Relaxed structures from a DFT study of Ti on Si's site at the Si core of the Lomer edge dislocation in SiC (F-43m)

They can include metastable forms and reference structures, such as a clean host or a free molecule. Learned potentials proposed many of the starting structures, and made any amorphous part.

The defect in the dipole's cell (C280Si279Ti), relaxed in r2SCAN:
560
Lattice="15.3561 -15.482 -1.5404 15.3562 15.482 1.5401 0 0 12.3218" pbc="T T T"
Si 15.308 -13.823 0
C 13.913 -12.653 0
C 16.963 -12.727 0
Si 15.747 -9.397 0
Si 18.828 -9.444 0
Si 12.737 -9.319 0
Si 9.729 -9.207 0
C 20.435 -8.358 -0.002
C 14.276 -8.264 0
C 17.314 -8.305 0
C 8.188 -8.194 0
C 11.27 -8.206 0
Si 6.647 -5.161 0.001
Si 9.725 -5.159 0
Si 12.732 -5.068 0
Si 15.731 -4.988 0
Si 18.821 -4.95 0
Si 21.966 -4.882 0
Si 25.12 -4.881 0
C 8.186 -4.175 0
C 5.173 -4.062 0.002
C 11.193 -4.053 -0.001
C 14.163 -3.904 0
C 17.215 -3.861 0
C 20.339 -3.792 0
C 26.745 -3.792 0
C 23.542 -3.694 0
Si 7.015 -1.048 -0.002
Si 9.33 -1.021 -0.004
Si 4.142 -0.701 0.009
Si 12.197 -0.67 -0.001
Si 1.111 -0.589 0.001
Si 15.251 -0.582 0
Si 18.356 -0.516 0
Si 28.726 -0.518 0
Si 21.55 -0.365 0
Si 25.534 -0.366 0
C 5.808 0.322 0.049
C 15.063 -14.908 1.541
Si 14.072 -11.565 1.54
Si 17.121 -11.633 1.54
C 18.758 -10.561 1.541
C 15.663 -10.49 1.54
C 12.677 -10.374 1.54
Si 8.188 -7.182 1.54
Si 11.272 -7.185 1.54
Si 14.286 -7.194 1.54
Si 17.324 -7.193 1.54
Si 20.436 -7.207 1.54
Si 23.544 -7.209 1.54
C 6.641 -6.176 1.541
C 9.734 -6.174 1.54
C 12.776 -6.115 1.54
C 15.787 -6.082 1.54
C 18.868 -6.077 1.54
C 21.988 -6.038 1.54
Si 8.188 -3.173 1.539
Si 5.243 -3.021 1.542
Si 11.121 -3.009 1.538
Si 14.04 -2.819 1.54
Si 17.096 -2.759 1.54
Si 20.256 -2.668 1.54
Si 26.828 -2.668 1.541
Si 23.542 -2.538 1.54
C 6.767 -2.054 1.544
C 9.598 -2.038 1.535
C 3.911 -1.776 1.548
C 12.444 -1.754 1.539
C 15.465 -1.67 1.54
C 18.56 -1.612 1.54
C 28.523 -1.614 1.541
C 21.771 -1.481 1.54
C 25.313 -1.481 1.54
Si 6.207 1.428 1.547
Si 10.147 1.439 1.539
Si 3.035 1.59 1.539
Si 13.332 1.599 1.54
Si 16.421 1.662 1.54
Si 19.44 1.757 1.54
Si 27.646 1.757 1.54
Si 22.255 2.085 1.54
Si 24.832 2.085 1.54
C 8.206 2.412 1.534
C 4.767 2.653 1.544
C 11.603 2.659 1.54
C 14.767 2.758 1.54
C 17.818 2.829 1.54
C 20.702 3.048 1.54
C 26.385 3.048 1.54
C 23.544 3.322 1.54
Si 6.628 5.938 1.537
Si 9.766 5.956 1.545
Si 12.909 6.043 1.542
Si 15.987 6.085 1.541
Si 18.995 6.163 1.54
Si 22.003 6.275 1.54
C 8.191 7.109 1.541
C 11.307 7.137 1.545
C 14.421 7.179 1.542
C 17.457 7.218 1.541
C 20.462 7.275 1.541
Si 18.992 10.407 1.542
Si 12.909 10.533 1.541
Si 15.995 10.489 1.541
C 14.512 11.62 1.541
C 17.56 11.569 1.542
Si 15.311 -13.822 3.081
C 13.914 -12.653 3.081
C 16.966 -12.727 3.081
Si 15.746 -9.397 3.081
Si 18.826 -9.443 3.081
Si 12.737 -9.319 3.081
Si 9.729 -9.207 3.081
C 20.432 -8.356 3.081
C 14.275 -8.263 3.081
C 17.312 -8.305 3.081
C 8.188 -8.194 3.081
C 11.27 -8.206 3.081
Si 6.65 -5.161 3.081
Si 9.726 -5.159 3.08
Si 12.733 -5.068 3.08
Si 15.731 -4.988 3.08
Si 18.821 -4.95 3.081
Si 21.966 -4.881 3.081
Si 25.12 -4.88 3.081
C 8.188 -4.174 3.08
C 5.176 -4.061 3.082
C 11.194 -4.053 3.079
C 14.164 -3.904 3.08
C 17.215 -3.861 3.081
C 20.339 -3.792 3.081
C 26.746 -3.792 3.081
C 23.542 -3.694 3.081
Si 7.036 -1.04 3.082
Si 9.336 -1.034 3.08
Si 4.168 -0.686 3.081
Si 12.199 -0.675 3.08
Si 1.119 -0.587 3.08
Si 15.251 -0.583 3.081
Si 18.356 -0.516 3.081
Si 28.729 -0.518 3.08
Si 21.55 -0.365 3.081
Si 25.535 -0.366 3.081
C 5.892 0.373 3.088
C 10.48 0.38 3.08
C 2.793 0.51 3.081
C 13.579 0.516 3.081
C 16.666 0.576 3.081
C 19.762 0.672 3.081
C 27.324 0.672 3.081
C 22.725 1.068 3.081
C 24.362 1.068 3.081
Si 8.191 3.577 3.079
Si 4.904 3.761 3.083
Si 11.472 3.763 3.081
Si 14.611 3.851 3.081
Si 17.659 3.917 3.081
Si 20.61 4.1 3.081
Si 26.478 4.1 3.081
Si 23.544 4.287 3.081
C 6.597 4.779 3.079
C 9.783 4.785 3.081
C 12.974 4.923 3.081
C 16.069 4.993 3.081
C 19.055 5.108 3.081
C 22.014 5.269 3.081
C 25.074 5.27 3.081
Si 11.299 8.281 3.083
Si 14.406 8.289 3.082
Si 17.443 8.285 3.081
Si 20.459 8.295 3.081
C 9.742 9.446 3.081
C 12.865 9.408 3.082
C 15.942 9.398 3.082
C 18.953 9.362 3.082
Si 17.678 12.65 3.085
Si 14.629 12.721 3.081
C 16.258 13.806 3.082
C 15.063 -14.908 4.621
Si 14.072 -11.565 4.621
Si 17.121 -11.633 4.621
C 18.758 -10.561 4.62
C 15.663 -10.49 4.621
C 12.677 -10.374 4.621
Si 8.188 -7.182 4.621
Si 11.272 -7.185 4.621
Si 14.286 -7.194 4.621
Si 17.324 -7.193 4.621
Si 20.436 -7.207 4.622
Si 23.544 -7.209 4.621
C 6.642 -6.176 4.621
C 9.735 -6.174 4.621
C 12.776 -6.115 4.621
C 15.787 -6.082 4.621
C 18.868 -6.077 4.621
C 21.988 -6.038 4.621
Si 8.188 -3.172 4.621
Si 5.248 -3.019 4.621
Si 11.123 -3.012 4.621
Si 14.041 -2.82 4.621
Si 17.097 -2.759 4.621
Si 20.256 -2.668 4.621
Si 26.829 -2.668 4.621
Si 23.542 -2.539 4.621
C 6.768 -2.049 4.621
C 9.602 -2.044 4.621
C 3.925 -1.764 4.621
C 12.446 -1.756 4.621
C 15.465 -1.67 4.621
C 18.56 -1.612 4.621
C 28.525 -1.613 4.621
C 21.771 -1.481 4.621
C 25.314 -1.481 4.621
Si 6.234 1.437 4.621
Si 10.144 1.437 4.621
Si 3.044 1.594 4.621
Si 13.33 1.599 4.621
Si 16.419 1.662 4.621
Si 19.44 1.757 4.621
Si 27.647 1.757 4.621
Si 22.255 2.085 4.621
Si 24.832 2.085 4.621
C 8.189 2.409 4.621
C 4.778 2.654 4.621
C 11.598 2.657 4.621
C 14.765 2.758 4.621
C 17.817 2.829 4.621
C 20.702 3.047 4.621
C 26.386 3.048 4.621
C 23.544 3.322 4.621
Si 6.623 5.942 4.621
Si 9.755 5.945 4.621
Si 12.905 6.04 4.621
Si 15.985 6.084 4.621
Si 18.995 6.162 4.621
Si 22.003 6.275 4.621
C 8.188 7.109 4.621
C 11.301 7.13 4.621
C 14.418 7.177 4.621
C 17.455 7.216 4.621
C 20.462 7.275 4.621
Si 18.994 10.407 4.622
Si 12.91 10.534 4.621
Si 15.996 10.489 4.622
C 14.514 11.62 4.621
C 17.561 11.569 4.623
Si 15.308 -13.823 6.162
C 13.913 -12.653 6.161
C 16.963 -12.727 6.161
Si 15.747 -9.397 6.161
Si 18.828 -9.444 6.161
Si 12.737 -9.319 6.161
Si 9.729 -9.207 6.161
C 20.435 -8.358 6.163
C 14.276 -8.264 6.161
C 17.314 -8.305 6.161
C 8.188 -8.194 6.161
C 11.27 -8.206 6.161
Si 6.65 -5.161 6.161
Si 9.726 -5.159 6.161
Si 12.733 -5.068 6.162
Si 15.731 -4.988 6.161
Si 18.821 -4.95 6.161
Si 21.966 -4.881 6.161
Si 25.12 -4.881 6.161
C 8.188 -4.174 6.161
C 5.176 -4.061 6.16
C 11.195 -4.053 6.163
C 14.164 -3.904 6.162
C 17.215 -3.861 6.161
C 20.339 -3.792 6.161
C 26.746 -3.792 6.161
C 23.543 -3.694 6.161
Si 7.036 -1.04 6.16
Si 9.336 -1.034 6.162
Si 4.168 -0.686 6.161
Si 12.199 -0.675 6.161
Si 1.119 -0.587 6.161
Si 15.251 -0.582 6.161
Si 18.356 -0.516 6.161
Si 28.729 -0.518 6.161
Si 21.55 -0.365 6.161
Si 25.535 -0.366 6.161
C 5.892 0.373 6.154
C 10.48 0.38 6.161
C 2.793 0.51 6.161
C 13.579 0.516 6.161
C 16.666 0.576 6.161
C 19.762 0.672 6.161
C 27.324 0.672 6.161
C 22.725 1.068 6.161
C 24.362 1.068 6.161
Si 8.191 3.577 6.163
Si 4.904 3.761 6.159
Si 11.472 3.763 6.161
Si 14.611 3.851 6.161
Si 17.659 3.917 6.161
Si 20.61 4.099 6.161
Si 26.478 4.1 6.161
Si 23.544 4.287 6.161
C 6.597 4.779 6.162
C 9.783 4.785 6.161
C 12.974 4.923 6.161
C 16.069 4.992 6.161
C 19.055 5.108 6.161
C 22.014 5.269 6.161
C 25.074 5.27 6.161
Si 11.299 8.281 6.159
Si 14.406 8.288 6.16
Si 17.444 8.284 6.161
Si 20.46 8.295 6.161
C 9.743 9.446 6.161
C 12.865 9.408 6.16
C 15.942 9.396 6.161
C 18.953 9.362 6.161
Si 14.632 12.721 6.161
Si 17.685 12.655 6.161
C 16.263 13.808 6.161
C 15.056 -14.91 7.701
Si 14.071 -11.565 7.702
Si 17.12 -11.637 7.703
C 18.761 -10.562 7.7
C 15.663 -10.491 7.702
C 12.677 -10.374 7.701
Si 8.188 -7.182 7.701
Si 11.272 -7.185 7.701
Si 14.286 -7.194 7.702
Si 17.325 -7.194 7.702
Si 20.437 -7.207 7.702
Si 23.546 -7.209 7.701
C 6.641 -6.176 7.701
C 9.734 -6.174 7.702
C 12.776 -6.115 7.702
C 15.787 -6.082 7.702
C 18.868 -6.077 7.702
C 21.989 -6.038 7.701
Si 8.188 -3.173 7.702
Si 5.243 -3.021 7.7
Si 11.121 -3.009 7.704
Si 14.04 -2.819 7.702
Si 17.096 -2.759 7.701
Si 20.256 -2.668 7.701
Si 26.828 -2.668 7.701
Si 23.542 -2.539 7.701
C 6.767 -2.054 7.697
C 9.598 -2.038 7.707
C 3.91 -1.776 7.694
C 12.444 -1.754 7.702
C 15.465 -1.67 7.701
C 18.56 -1.612 7.701
C 28.523 -1.614 7.701
C 21.771 -1.481 7.701
C 25.313 -1.482 7.701
Si 6.207 1.428 7.694
Si 10.147 1.439 7.703
Si 3.035 1.59 7.703
Si 13.332 1.599 7.702
Si 16.421 1.662 7.701
Si 19.44 1.757 7.701
Si 27.646 1.757 7.701
Si 22.255 2.085 7.701
Si 24.832 2.085 7.701
C 8.205 2.412 7.708
C 4.767 2.653 7.698
C 11.603 2.659 7.702
C 14.767 2.758 7.701
C 17.818 2.829 7.701
C 20.702 3.048 7.701
C 26.385 3.048 7.701
C 23.544 3.322 7.701
Si 6.628 5.938 7.705
Si 9.766 5.956 7.697
Si 12.909 6.043 7.7
Si 15.987 6.085 7.701
Si 18.996 6.162 7.701
Si 22.004 6.275 7.701
C 8.191 7.109 7.701
C 11.307 7.136 7.697
C 14.421 7.179 7.7
C 17.457 7.217 7.701
C 20.462 7.275 7.701
Si 18.994 10.407 7.7
Si 12.91 10.533 7.7
Si 15.996 10.489 7.7
C 14.513 11.62 7.701
C 17.561 11.568 7.699
Si 15.304 -13.824 9.242
C 13.909 -12.654 9.242
C 16.954 -12.733 9.241
Si 15.747 -9.398 9.242
Si 18.83 -9.445 9.241
Si 12.737 -9.319 9.242
Si 9.729 -9.207 9.242
C 20.436 -8.358 9.241
C 14.276 -8.264 9.242
C 17.315 -8.306 9.241
C 8.188 -8.194 9.242
C 11.27 -8.206 9.242
Si 6.648 -5.162 9.241
Si 9.725 -5.159 9.242
Si 12.732 -5.068 9.242
Si 15.731 -4.988 9.242
Si 18.821 -4.95 9.241
Si 21.966 -4.881 9.241
Si 25.121 -4.881 9.241
C 8.186 -4.175 9.242
C 5.174 -4.062 9.24
C 11.193 -4.053 9.243
C 14.163 -3.904 9.242
C 17.215 -3.861 9.242
C 20.339 -3.792 9.241
C 26.746 -3.792 9.241
C 23.543 -3.694 9.241
Si 7.015 -1.048 9.244
Si 9.33 -1.021 9.246
Si 4.142 -0.7 9.233
Si 12.197 -0.67 9.243
Si 1.111 -0.589 9.241
Si 15.251 -0.582 9.242
Si 18.356 -0.516 9.241
Si 28.726 -0.518 9.241
Si 21.55 -0.365 9.241
Si 25.534 -0.366 9.241
C 5.808 0.321 9.193
C 10.481 0.388 9.247
C 2.776 0.504 9.24
C 13.581 0.517 9.242
C 16.668 0.576 9.242
C 19.763 0.672 9.242
C 27.321 0.671 9.241
C 22.725 1.068 9.241
C 24.361 1.068 9.241
Si 8.251 3.589 9.248
Si 4.907 3.752 9.241
Si 11.489 3.768 9.241
Si 14.617 3.851 9.242
Si 17.662 3.918 9.242
Si 20.611 4.1 9.242
Si 26.478 4.1 9.242
Si 23.544 4.287 9.242
C 6.611 4.769 9.248
C 9.809 4.808 9.231
C 12.985 4.928 9.24
C 16.074 4.994 9.241
C 19.057 5.108 9.241
C 22.015 5.27 9.241
C 25.074 5.27 9.241
Si 11.301 8.281 9.24
Si 14.408 8.289 9.241
Si 17.444 8.285 9.241
Si 20.459 8.295 9.241
C 9.744 9.446 9.241
C 12.866 9.408 9.241
C 15.943 9.398 9.241
C 18.953 9.362 9.241
Si 17.678 12.65 9.238
Si 14.629 12.72 9.241
C 16.258 13.806 9.241
C 15.056 -14.91 10.782
Si 14.071 -11.565 10.781
Si 17.12 -11.637 10.78
C 18.761 -10.563 10.783
C 15.663 -10.491 10.781
C 12.677 -10.374 10.782
Si 8.188 -7.182 10.782
Si 11.272 -7.185 10.782
Si 14.286 -7.195 10.782
Si 17.325 -7.194 10.781
Si 20.437 -7.207 10.781
Si 23.546 -7.209 10.782
C 6.641 -6.175 10.782
C 9.734 -6.174 10.782
C 12.776 -6.116 10.782
C 15.787 -6.082 10.782
C 18.868 -6.077 10.781
C 21.989 -6.038 10.782
Si 8.184 -3.174 10.782
Si 5.237 -3.025 10.782
Si 11.118 -3.008 10.782
Si 14.038 -2.819 10.782
Si 17.096 -2.759 10.782
Si 20.256 -2.668 10.782
Si 26.827 -2.668 10.782
Si 23.542 -2.538 10.782
C 6.759 -2.059 10.782
C 9.593 -2.038 10.782
C 3.91 -1.772 10.782
C 12.442 -1.754 10.782
C 15.464 -1.67 10.782
C 18.56 -1.612 10.782
C 28.522 -1.614 10.782
C 21.771 -1.481 10.782
C 25.313 -1.482 10.782
Ti 6.363 1.445 10.782
Si 10.169 1.48 10.782
Si 3.031 1.583 10.782
Si 13.341 1.605 10.782
Si 16.424 1.663 10.782
Si 19.442 1.758 10.782
Si 27.644 1.757 10.782
Si 22.255 2.085 10.782
Si 24.832 2.085 10.782
C 8.39 2.461 10.782
C 4.72 2.648 10.782
C 11.64 2.664 10.782
C 14.778 2.758 10.782
C 17.822 2.829 10.782
C 20.703 3.048 10.782
C 26.384 3.048 10.782
C 23.544 3.322 10.782
Si 6.63 5.938 10.782
Si 9.769 5.955 10.782
Si 12.912 6.043 10.782
Si 15.988 6.085 10.782
Si 18.996 6.163 10.782
Si 22.004 6.275 10.782
C 8.193 7.109 10.782
C 11.309 7.136 10.782
C 14.423 7.18 10.782
C 17.457 7.218 10.782
C 20.462 7.275 10.782
Si 18.992 10.407 10.781
Si 12.909 10.533 10.782
Si 15.995 10.489 10.781
C 14.512 11.619 10.782
C 17.56 11.569 10.781
C 10.481 0.388 12.317
C 2.776 0.504 12.324
C 13.581 0.517 12.321
C 16.668 0.575 12.322
C 19.763 0.672 12.322
C 27.321 0.671 12.322
C 22.725 1.068 12.322
C 24.361 1.068 12.322
Si 8.251 3.589 12.316
Si 4.907 3.752 12.323
Si 11.489 3.768 12.322
Si 14.618 3.852 12.322
Si 17.662 3.918 12.322
Si 20.611 4.1 12.322
Si 26.478 4.1 12.322
Si 23.544 4.287 12.322
C 6.611 4.769 12.316
C 9.809 4.808 12.332
C 12.985 4.928 12.324
C 16.074 4.994 12.322
C 19.057 5.108 12.322
C 22.015 5.27 12.322
C 25.074 5.27 12.322
Si 11.3 8.281 12.323
Si 14.407 8.289 12.323
Si 17.444 8.285 12.322
Si 20.459 8.295 12.322
C 9.744 9.446 12.322
C 12.866 9.408 12.323
C 15.942 9.398 12.322
C 18.953 9.363 12.322
Si 14.628 12.72 12.322
Si 17.678 12.651 12.322
C 16.256 13.806 12.322
